Computed values

| Compound | Space group | Case | Theory | Remark | Result |
|---|---|---|---|---|---|
| reaction of SiH₂I₂ with CH₃CH(CH₃)OH to form SiH₂IOCH(CH₃)₂ and HI in the gas phase | - | - | PW6B95-D3(BJ)//ωB97X-D3(BJ) | - | reaction enthalpy at 298 K -26.3 kJ/mol |
| OH-terminated α-cristobalite SiO₂(101) with 4.9 single Si-OH groups per nm² | - | band of the rock of CH3 bonded to C (the highest in wavenumber of 5 such; 2 modes per cell) at the reacting site after the step O-SiMe3* + [AlMe2(OiPr)]2 → O-Al2Me3(OiPr)2* + SiMe4 (earlier: SiMe3(NMe2) binds at O-H and loses NMe2 as HNMe2), lateral cell size 1.6 nm² | r2SCAN+rVV10 | not checked against measurements; the product may have lower forms | infrared intensity (per cell, field normal to the surface) 2.6 km/mol |
| rhombohedral LaAlO3 | R-3c | N on O's site, charge +3, C1 symmetry, local vibrational mode: the 2nd highest of 3 found about its light atoms | r²SCAN | its lab check passed, but had no case like this | harmonic wavenumber 900 cm-1; harmonic wavenumber (¹⁵N in place of ¹⁴N at the defect's N) 894 cm-1; harmonic wavenumber (¹⁸O in place of ¹⁶O at a nearby O) 872 cm-1 |
| adsorbate-free Mo (110) facet | - | surface Mo atom (bonded to 10 Mo, and to 2 C and O of the adsorbate; 0.1 Å above the adsorbate-free surface's top heavy atom) beside intact adsorbed Ru(acac)3, coverage = 0.65/nm2 | r2SCAN on r2SCAN+rVV10 geometries | partly dissociated, with a bond stretched by over 18%; at best metastable, as a reacted form is lower | Bader charge of Mo (ground state) 0.36 e; Bader charge of Mo (with the core hole, counting its charge) -0.09 e |
| bare monoclinic HfO2(001) | - | Cl atom (bonded to Si; one of 2 alike) of intact adsorbed SiCl4, coverage 0.95 per nm² | r2SCAN ΔSCF on r2SCAN+rVV10 geometries | not checked against measurements; the surface is metastable, as it has a lower form; at best metastable, as a reacted form is lower | core-level Cl 2p3/2 binding-energy shift (relative to Cl bonded to Si in gaseous SiCl4) -3.52 eV; initial-state part of the Cl 2p3/2 shift (relative to Cl bonded to Si in gaseous SiCl4) -2.23 eV; final-state (screening) part of the Cl 2p3/2 shift (relative to Cl bonded to Si in gaseous SiCl4) -1.29 eV |
| (2×1)-reconstructed Si(100) surface with each dimer atom capped by one Cl | - | Al atom (in C6H18AlN3; bonded to 3 N, and to Cl of the surface) of reacted Al(NMe2)3 (turned into C6H18AlClN3 (with Cl from the slab, on Si)), coverage = 0.85/nm2 | PBEsol ΔSCF on r2SCAN+rVV10 geometries | not checked against measurements; other products may be lower | core-level Al 2p3/2 binding-energy shift (relative to Al bonded to 3 N in gaseous Al(NMe2)3) -0.51 eV |
| diffusion of the pair of substitutional Cu and a vacancy on Ta sites along the (0001) twin boundary in WC-type TaN | - | - | r²SCAN | not checked against measurements | migration barrier (along [11-20]) 3.00 eV; migration barrier (along [-1100]) 3.00 eV |
| boron nitride | #216 | complex formed by S on the N site and C on the N site, charge +1, spin 1/2, about Cs symmetry, nucleus: S with 4 B at 1.79 to 1.81 Å, part of the defect, 2.5 Å from the atom with the most spin | HSE | - | quadrupole coupling eQVzz/h of ³³S -6.78 MHz; field-gradient asymmetry η 0.09; net spin on the atom (in its Voronoi cell) 0.088 electrons; net s spin on the atom (in its PAW sphere) 0.007 electrons; net p spin on the atom (in its PAW sphere) 0.072 electrons; net d spin on the atom (in its PAW sphere) 0.005 electrons |
| amorphous multicomponent oxide with In, Ga and Zn cations in a mole ratio of 1:3:2 | - | O atom (bonded to 1 In and 2 Ga at 1.82 to 2.15 Å), defect-free quenched configuration #6 | LAK on r2SCAN geometries | such values missed their lab check; a learned potential made the glass | quadrupole coupling C_Q of ¹⁷O 3.92 MHz |
| α-gallium nitride | - | complex formed by Zn on the Ga site and Mg on the Ga site, charge -1, spin 1/2, about C1 symmetry, nucleus: N with 2 Ga at 1.92 to 1.93 Å, 1 Zn at 2.06 Å and 1 Mg at 2.10 Å, with the most spin | HSE | - | net p spin on the atom (in its PAW sphere) 0.415 electrons |
| aqueous Ge-O scission with HF as the etching species (Ge(OH)₃-OSiH₃ cluster for SiGe oxide) | - | microsolvated with 1 extra H2O, 1 mol·L⁻¹ etchant, associative (via adduct) | r2SCAN-D4/SMD//B3LYP-D4 | this method missed its lab check; the change with temperature is unreliable | log10 of the Eyring rate per bond in s⁻¹ (80 °C, 1 mol/L of etchant) 6.3 |
| a single H adatom on monolayer 1T-SnS2 | - | - | HSE06+D3(BJ)//r2SCAN+rVV10 | not checked against measurements; the program warned about an electronic state; may depend on the cell and k-mesh | adsorption energy from the free atom (negative if bound) -1.211 eV |